NiSi2P3 [Imm2] | HSE06 | density of states within about 0.2 eV of the Fermi level: 0.136 states/eV per atom
TiTaNi [Fmmm] | revTPSS | density of states within about 0.2 eV of the Fermi level: 1.043 states/eV per atom
WMo7 [I4/mmm] | MS-PBEl | density of states within about 0.2 eV of the Fermi level: 0.544 states/eV per atom
Sr<sub>2</sub>Zn<sub>2</sub>In<sub>2</sub>GaSn<sub>3</sub> [C2] | r2SCAN+rVV10 | density of states within about 0.2 eV of the Fermi level: 0.255 states/eV per atom
RhCuTe<sub>4</sub> [P2/m], uniaxial [100] strain of +1.6% | HSE06 | density of states within about 0.2 eV of the Fermi level: 0.213 states/eV per atom
IrAgZn<sub>4</sub>Si<sub>2</sub> [P-6m2], cell parameters taken from IrRhZn<sub>4</sub>Si<sub>2</sub> | LDA | density of states within about 0.2 eV of the Fermi level: 0.251 states/eV per atom
InRu2Al3 [P4/mmm] | LDA | density of states within about 0.2 eV of the Fermi level: 0.284 states/eV per atom
Sc3Ir2In3 [P-62m] | PBEsol | density of states within about 0.2 eV of the Fermi level: 0.610 states/eV per atom | shear modulus (Hill average): 49.46 GPa | Young's modulus (Hill average): 129.3 GPa | elastic constant C11: 185.8 GPa | elastic constant C12: 86.17 GPa | elastic constant C13: 81.96 GPa
TiW<sub>2</sub>Ir [P4<sub>2</sub>/mmc] | LDA | density of states within about 0.2 eV of the Fermi level: 0.912 states/eV per atom
Mg<sub>2</sub>Co<sub>3</sub>As [R-3m] | HSE06 (remark: doubtful: the run may have ended in a false, metastable or unconverged electronic or spin state) | density of states within about 0.2 eV of the Fermi level: 0.336 states/eV per atom | spin polarisation near the Fermi level: -24.08 % | largest spin moment on one atom: 1.788 μB
MnPd2 [Immm] | AM05 (remark: not the ground state) | density of states within about 0.2 eV of the Fermi level: 0.695 states/eV per atom | mean Fermi velocity: 4.221 10⁵ m/s | spin polarisation near the Fermi level: -5.65 % | largest spin moment on one atom: 3.854 μB [measured: MnPd2 (orthorhombic, Pnma): ordered moment 4 μB (powder, for Mn, sample with 32 at% Mn, neutron diffraction)]
NbTi<sub>3</sub>C<sub>2</sub>N<sub>2</sub> [I4/mmm] | r2SCAN | density of states within about 0.2 eV of the Fermi level: 0.342 states/eV per atom
Al<sub>2</sub>ScSn [P4/mmm], cell parameters taken from Mg<sub>2</sub>ScSn | WC+SOC | density of states within about 0.2 eV of the Fermi level: 0.544 states/eV per atom
Pt<sub>2</sub>GeSi [Fm-3m], cell parameters taken from Ru<sub>2</sub>GeSi | MS2 | density of states within about 0.2 eV of the Fermi level: 0.294 states/eV per atom | mean Fermi velocity: 10.35 10⁵ m/s
CuSn<sub>2</sub>Sb [R3m] | HSE06 | density of states within about 0.2 eV of the Fermi level: 0.427 states/eV per atom
YCu<sub>4</sub>Ga [Cmmm] | PBEsol | density of states within about 0.2 eV of the Fermi level: 0.480 states/eV per atom | shear modulus (Hill average): 54.24 GPa | Young's modulus (Hill average): 141.9 GPa | Drude plasma energy (mean over directions): 5.963 eV | resistivity times mean free path, ρλ (mean over directions): 9.556 10⁻¹⁶ Ω m² | Poisson's ratio (Hill average): 0.308
FrNiH [Cmcm] | PBEsol | density of states within about 0.2 eV of the Fermi level: 0.408 states/eV per atom | shear modulus (Hill average): 7.52 GPa | Young's modulus (Hill average): 20.25 GPa | Poisson's ratio (Hill average): 0.347 | longitudinal speed of sound in a polycrystal: 2.163 km/s | transverse speed of sound in a polycrystal: 1.047 km/s
CaAlF<sub>6</sub> [Fm-3m], uniaxial [111] strain of +1.5% | PBEsol | density of states within about 0.2 eV of the Fermi level: 1.376 states/eV per atom | energy relative to the unstrained cell: 0.233 meV/atom | uniaxial stress, positive in tension: 0.304 GPa
Ag<sub>2</sub>Zn<sub>3</sub>Al [R-3m] | vdW-DF-cx | density of states within about 0.2 eV of the Fermi level: 0.268 states/eV per atom
Ta<sub>2</sub>W<sub>2</sub>CN<sub>3</sub> [Pmm2] | SCAN | density of states within about 0.2 eV of the Fermi level: 0.307 states/eV per atom
Zr<sub>6</sub>GaSb [Pm-3] | mBEEF | density of states within about 0.2 eV of the Fermi level: 1.247 states/eV per atom
La<sub>2</sub>Ni<sub>2</sub>Al [Immm] | AM05 | density of states within about 0.2 eV of the Fermi level: 0.814 states/eV per atom
Ti<sub>2</sub>Ru<sub>4</sub>AgAl<sub>3</sub> [P4mm] | r2SCAN+rVV10 | density of states within about 0.2 eV of the Fermi level: 0.381 states/eV per atom
Ta<sub>3</sub>W<sub>2</sub>Mo [P4/mmm] | PBEsol | density of states within about 0.2 eV of the Fermi level: 0.699 states/eV per atom | shear modulus (Hill average): 78.11 GPa | Young's modulus (Hill average): 212.8 GPa | elastic constant C11: 392.4 GPa | elastic constant C12: 189.2 GPa | elastic constant C13: 189.5 GPa